DFT (PBE) predicts that CuNiF4 in Cmmm (+3% axial strain along [100] at fixed cross-section) (remark: doubtful) has a magnetization M of 0.17 μB/atom.

DFT (PBE) gives Y3Ni2Si3 in Cmcm a magnetization M of 0.00 μB/atom.

DFT (PBEsol) gives rhombohedral bismuth iron oxide (+3% axial strain along [0001] at fixed cross-section) (remark: not the ground state) a magnetization M of 0.67 μB/atom. As measured, BiFeO3 (perovskite) has a saturation moment per atom of 0.01 μB (in a saturating field, 5 K, weak ferromagnetism of canted antiferromagnet, epitaxial film, SQUID magnetometry).

r2SCAN meta-GGA gives MnFeNi4Pt2 in P-4m2 a magnetization M of 1.34 μB/atom.